formula, system, functional, remark, co-adsorption energy of both molecules before reaction (negative if bound) [eV]
a-SiO2 with a surface Si-CH3 concentration of 4.1 × 10¹⁴ cm⁻², "etch step (*O)2Si(CH3)2 + HF(g) + H2O(g) → (*O)SiF(CH3)2 + *OH + H2O(g) (HF breaking the Si-O back bond, with H2O as the proton's relay), Si center, neighbors before reaction O (1.64 Å), O (1.65 Å), C (1.84 Å) and C (1.85 Å), scission of the 1.65 Å bond, 1.45 nm² cell", HSE06-D3(BJ)//r²SCAN+rVV10 with a CCSD(T) cluster correction, "not checked against measurements; a lower adsorbed state, with the proton already passed, may exist; one patch of a glass that a learned potential made; one site of one small amorphous model", -0.99